Simulation summary

When an O atom (bonded to 1 In, 1 Ga and 1 Zn; to 1 In, 2 Ga and 1 Zn without the defect; 2.45 Å from the defect) at an O vacancy holding one H (charge +1; as H on metal; the missing O was bonded to 1 In, 1 Ga and 1 Zn; nearest metals Ga at 2.0 Å, Zn at 2.0 Å, In at 2.2 Å, In at 3.2 Å and In at 3.3 Å) in a-InGaZnO (In:Ga:Zn = 4:2:3) is calculated with DFT-r2SCAN (remark: not checked against measurements; a learned potential made the glass; includes a lasting rearrangement of the glass; without the cell's charged background, about 0.2 eV higher per unit of positive charge; with the core hole its sign may differ), the initial-state O 1s binding-energy shift (relative to its element's mean in the defect-free film) is -0.14 eV and the initial-state O 1s binding-energy shift (relative to the same atom without the defect) is -0.21 eV.
When the reaction Si2Cl6(g) → Si2Cl5* + Cl* (dissociative adsorption) at two bonded surface atoms (bare Si and bare Si) on otherwise H-covered Si(110) (1.25 nm² cell) is calculated with transition-state theory on RPBE//r2SCAN+rVV10 (remark: r2SCAN+rVV10 missed its lab check on barriers), the log10 of the rate of crossing the barrier in s⁻¹ (from the gas at 1 Torr, per free site, 400 °C) is -6.6, the log10 of the rate of crossing the barrier in s⁻¹ (from the gas at 1 Torr, per free site, 600 °C) is -5.0, the log10 of the rate of crossing the barrier in s⁻¹ (from the gas at 1 Torr, per free site, 800 °C) is -4.0 and the log10 of the rate of crossing the barrier in s⁻¹ (from the gas at 1 Torr, per free site, 1000 °C) is -3.2.
When the etch step (*N)2(*NH)Si(OCH3) + HF(g) → (*N)2(*NH)SiF + CH3OH(g) (HF replacing OCH3) on β-Si₃N₄(0001) with NH₂ and NH coverages of 6.0 and 6.0 nm⁻² (in-plane cell area of 1.50 nm²) is calculated with HSE06-D3(BJ)//r2SCAN+rVV10 with a ωB97M-V cluster correction (remark: r2SCAN+rVV10 missed its lab check on barriers), the activation barrier (from the adsorbed state) is 1.98 eV, the transition-state energy (relative to the separated reactants) is 1.35 eV and the reverse barrier (from the adsorbed products) is 2.19 eV.
We ran RPBE//rev-vdW-DF2 on the dissociation of adsorbed SiH₄ into adsorbed SiH₃ and H on O-precovered Ru(0001) (7.9 O atoms per nm²) (A = 1.02 nm²) and found that its reverse activation barrier from the separately adsorbed products is 0.10 eV and its energy of the transition state relative to the gas-phase reactant is -1.00 eV.